DFT results

We ran r2SCAN+rVV10 on Ru_3 on clean RuAl(110) (non-reacted adsorption configuration) (remark: this method missed its lab check; the slab's magnetism may be an artefact) and found that its energy of the heaped or upright form less the flat-lying form is 1.56 eV.
When a Ga atom (bonded to 4 O at 1.83 to 1.86 Å) (the lower in coupling of 2 such) in amorphous InGaZnO4 of low density (4.75 g/cm³) (defect-free, quenched sample 8) is calculated with r2SCAN with semicore states (remark: such values missed their lab check; a learned potential made the glass), the quadrupole coupling C_Q of ⁷¹Ga is -18.5 MHz.
When the aqueous cleavage of the In-O bond of In(OH)F(H2O)-OIn(OH)2(H2O) (a cluster model of In2O3) by HF2⁻ (3 further explicit waters, etchant at 1 mol/L, a path on which the metal first binds the new group) is calculated with r2SCAN-D4/SMD//B3LYP-D4 (remark: this method missed its lab check; rough, as its top isn't a saddle; the metal has fewer neighbors than in many solids, so may react far more easily than its film; the metal may hold too few waters; ωB97M-V's barriers on metals are below measured ones; forms with a further bridge, which can be much lower, were left out), the Gibbs energy barrier at 25 °C (largest rise from the reactants or any minimum reached first) is 38.1 kJ/mol and the log10 of the Eyring rate per bond in s⁻¹ (25 °C, 1 mol/L of etchant) is 6.1.
When the reaction Ru(tmm)(CO)3 → Ru(tmm)(CO)2* + CO (Ru(tmm)(CO)3 = tricarbonyl(trimethylenemethane)ruthenium) at a full inhibitor layer of tris(dimethylamino)(methyl)silane (bound by SiMe(NMe2)3 + H* → SiC5H15N2* + C2H7N; 0.7 per nm²) on methylated amorphous SiO2 (a model of SiOCH), with 2.8 Si-CH3 and 1.4 OH per nm² (1.45 nm² cell) is calculated with HSE06-D3(BJ)//r2SCAN+rVV10 (remark: not checked against measurements; one patch of a glass that a learned potential made; the slab may have a lower form), the transition-state energy (relative to the separated reactants) is 1.31 eV, the activation barrier (from the adsorbed state) is 1.95 eV, the shift of the transition-state energy by the inhibitor (inhibited less uninhibited surface, each at its best site) is 0.16 eV, the reaction energy (from the separated reactants to the adsorbed products) is 1.06 eV and the reaction energy (from the separated reactants to the separated products) is 1.34 eV.
We ran r2SCAN+rVV10 on one HF molecule on free-standing graphene with a divacancy (in its physisorption well) (remark: the molecule can also react with the sheet) and found that its largest displacement of an atom of the sheet is 0.01 Å and its net spin moment is 0.00 μB.
When carbon as an impurity at the asymmetrical 70° (10 -6 -4 1)//(8 -6 -2 -9) boundary in h.c.p. ruthenium (lowest arrangement found, 7.94 solute atoms per nm²) is calculated with r²SCAN (remark: the solute changed the boundary's structure), the shortest C-Ru distance is 1.94 Å, the mean Bader charge of the C solute atoms is -0.80 e and the mean Voronoi volume of the C solute atoms is 9.9 Å³.
We ran ωB97M-V/SMD//B3LYP-D4 on the first transition state in the aqueous oxidation of the Ga-As bond of GaCl2(H2O)-AsH2 (a cluster model of GaAs) by H2O2 (3 further explicit waters, etchant at 1 mol/L, multistep oxidation; at this point: As-O forms, O-O breaks and 3 H transfers) (remark: probably too high, as this functional overestimates saddles with a long O-O bond) and found that its Ga-As Wiberg bond order (bond to the leaving group) is 0.90, its intrinsic atomic orbital charge on the central Ga is 0.78 e and its intrinsic atomic orbital charge on the leaving As is 0.07 e.
We ran r2SCAN+rVV10//rev-vdW-DF2 on cyclo[C(CC)CCH(O)CCHCH]* → cyclo[CCCH(O)CCHCH]* + C2* on the Mo(111) surface (remark: the same calculation in rev-vdW-DF2 missed its lab check; the saddle has no imaginary mode on a rigid slab; the barrier may be too low, as DFT didn't follow the whole path) and found that its activation barrier from the adsorbed reactant is 0.98 eV.
When gaseous MoO2Cl2(NMe3) is calculated with PBE0-D3(BJ), the Mo-O distance (centre to ligand) is 1.673 Å, the shortest Mo-Cl distance (centre to ligand) is 2.284 Å, the longest Mo-Cl distance (centre to ligand) is 2.326 Å, the Mo-N distance (centre to ligand) is 2.369 Å, the intrinsic atomic orbital charge on the central Mo is 1.58 e and the Bader charge on the central Mo is 2.52 e.
When water attack on SiF3-OH with Si–O bond rupture under aqueous conditions (associative mechanism, in pure water, 3 extra water molecules treated explicitly) is calculated with PBE0-D3(BJ)/SMD//B3LYP-D4 (remark: this method missed its lab check; the change with temperature is unreliable), the log10 of the Eyring rate per bond in s⁻¹ (80 °C, in pure water) is 8.2 and the log10 of the Eyring rate per bond in s⁻¹ (160 °C, in pure water) is 7.6.
We ran optB88-vdW//rev-vdW-DF2 on N2H4 on Cl/Rh(111) at an Cl precoverage of 4.0 atoms/nm² (supercell area of 1.01 nm²) (remark: the same calculation in rev-vdW-DF2 missed its lab check on clean surfaces) and found that its adsorption energy (negative if bound) is -1.64 eV and its change in adsorption energy from the clean surface (positive if weaker) is -0.12 eV.
When an O atom (bonded to 3 Ga; 3.18 Å from the defect) at an O vacancy holding two H (charge +2; as one H on metal and a hydroxyl; the missing O was bonded to 1 In and 2 Ga; nearest metals Ga at 1.6 Å, Ga at 2.0 Å, In at 2.6 Å, Ga at 3.2 Å and Ga at 3.3 Å) in amorphous In-Ga-Zn oxide (In:Ga:Zn = 1:4:1) is calculated with LAK on r2SCAN geometries (remark: such values missed their lab check; a learned potential made the glass), the quadrupole coupling C_Q of ¹⁷O is 4.81 MHz.
When bis(cyclopentadienyl)dihydridomolybdenum adsorbed on a full inhibitor layer of (dimethylamino)trimethylsilane (bound by SiMe3(NMe2) → SiC5H14N* + ½ H2; 2.0 per nm²) on bare W(110) (1.48 nm² cell, gas at 10 Pa) is calculated with transition-state theory on optB88-vdW//r2SCAN+rVV10 (remark: not checked against measurements; with estimated vibrations), the log10 of the equilibrium fractional coverage by the intact molecule, ignoring reactions (250 °C) is -6.4.
When an isolated pair of neutral Co and Ni atoms (lowest electronic state found, relative to the separate atoms) is calculated with scalar-relativistic r2SCAN (remark: not checked against measurements; r2SCAN's free Co atom has a configuration that isn't the lowest in CCSD(T)), the interaction energy (1.4 Å apart) is 7.138 eV, the interaction energy (1.5 Å apart) is 3.384 eV, the interaction energy (1.6 Å apart) is 1.044 eV, the interaction energy (1.8 Å apart) is -1.303 eV and the interaction energy (2 Å apart) is -1.948 eV.
We ran r²SCAN on HfO2:Sc (6.25 cat%) in the monoclinic P21/c phase with compensating V_O on 1.56% of sites (lattice-matched to the polar phase's (001) plane under -1% biaxial strain, own minimum-energy orientation, cation disorder from a single Hf30Sc2O63 SQS) (remark: not checked against measurements) and found that its mean static permittivity (at fixed strain) is 17.0, its static permittivity normal to the film (at fixed strain, with its long axis along the film's normal and its twofold axis in the film's plane) is 14.8, its mean optical permittivity is 4.54, its lowest principal static permittivity (at fixed strain) is 14.4, its middle principal static permittivity (at fixed strain) is 18.1 and its highest principal static permittivity (at fixed strain) is 18.5.
When C on O's site next to a vacancy of O in monoclinic HfO2 (P21/c) (charge +1, spin 1/2, on the O site with 4 Hf at a mean 2.20 Å and the O site with 3 Hf at a mean 2.08 Å, about C1 symmetry, nucleus: O with 3 Hf at 2.01 to 2.17 Å, 3.03 Å from the atom with the most spin) is calculated with DD-PBE0 on HSE06 geometries (remark: this charge is never the stable one), the isotropic ¹⁷O hyperfine coupling a is -4.20 MHz, the axial ¹⁷O hyperfine coupling b (A∥ = a + 2b) is -3.66 MHz, the quadrupole coupling eQVzz/h of ¹⁷O is 0.90 MHz and the net spin on the atom (in its Voronoi cell) is 0.021 electrons.